In₂GaAlO₆ in #146, neutral indium vacancy (V_In) (site 1 of 2), 40-atom supercell, elemental reference states | GGA-PBE | formation energy E_f 7.81 eV
Al₂In₂GaP₅ in #6, neutral phosphorus vacancy (V_P) (site 8 of 10), 40-atom supercell, elemental reference states | SevenNet-0+D3(BJ) (machine-learned potential) | formation energy E_f 2.47 eV
Sn₂GeSiO₈ in #5, neutral lithium at an interstitial site (Liᵢ), 24-atom supercell, elemental reference states | MACE-MPA-0+D3(BJ) (machine-learned potential) | formation energy E_f -0.78 eV
InGa₃Al₂Sb₆ in #156, neutral aluminum vacancy (V_Al) (site 1 of 2), 36-atom supercell, elemental reference states | PET-OMat-S (machine-learned potential) | formation energy E_f 2.23 eV